Within RPBE + harmonic transition-state theory on rescaled r2SCAN geometries and vibrations, interstitial Br (Br_i) diffusion in OsAl (Pm-3m, No. 221) (remark: not checked against measurements; the small cell strains the interstitial, raising its energy; the small cell strains the saddle, raising its energy; most of the impurity would be trapped at vacancies, so a measured diffusivity would be lower) is found to have a common logarithm of the diffusion constant in m² s⁻¹ at 100 °C of -18.5, a common logarithm of the diffusion constant in m² s⁻¹ at 400 °C of -13.1, a common logarithm of the diffusion constant in m² s⁻¹ at 800 °C of -10.6, an activation energy for diffusion from the Arrhenius slope at 400 °C of 0.89 eV and a common logarithm of the diffusion frequency factor D₀ in m²/s at 400 °C of -6.4.
Interstitial Br (Br_i) diffusion in RhAl (Pm-3m, No. 221) was studied in PBEsol + harmonic transition-state theory on rescaled r2SCAN geometries and vibrations (remark: not checked against measurements; the small cell strains the interstitial, raising its energy; the small cell strains the saddle, raising its energy; most of the impurity would be trapped at vacancies, so a measured diffusivity would be lower), where its common logarithm of the diffusion constant in m² s⁻¹ at 100 °C equals -16.5, its common logarithm of the diffusion constant in m² s⁻¹ at 400 °C equals -12.3, its common logarithm of the diffusion constant in m² s⁻¹ at 800 °C equals -10.4, its activation energy for diffusion from the Arrhenius slope at 400 °C equals 0.69 eV and its common logarithm of the diffusion frequency factor D₀ in m²/s at 400 °C equals -7.2.
Interstitial O (O_i) diffusion in TaN (P-62m, No. 189) (on the way O takes a site of N and pushes that atom out, in the slowest direction, along [001]) was studied in r2SCAN+rVV10 + harmonic transition-state theory on rescaled r2SCAN geometries and vibrations (remark: not checked against measurements; a lower path may have been missed), where its common logarithm of the diffusion constant in m² s⁻¹ at 100 °C equals -73.2, its common logarithm of the diffusion constant in m² s⁻¹ at 400 °C equals -42.9, its common logarithm of the diffusion constant in m² s⁻¹ at 800 °C equals -28.8, its activation energy for diffusion from the Arrhenius slope at 400 °C equals 5.04 eV and its common logarithm of the diffusion frequency factor D₀ in m²/s at 400 °C equals -5.2.
Interstitial S (S_i) diffusion in MoSi2 (I4/mmm, No. 139) (in the slowest direction, along [001]) was studied in PBEsol + harmonic transition-state theory on rescaled r2SCAN geometries and vibrations (remark: not checked against measurements; most of the impurity would be trapped at vacancies, so a measured diffusivity would be lower), where its common logarithm of the diffusion constant in m² s⁻¹ at 100 °C equals -22.8, its common logarithm of the diffusion constant in m² s⁻¹ at 400 °C equals -15.6, its common logarithm of the diffusion constant in m² s⁻¹ at 800 °C equals -12.3, its activation energy for diffusion from the Arrhenius slope at 400 °C equals 1.19 eV and its common logarithm of the diffusion frequency factor D₀ in m²/s at 400 °C equals -6.7.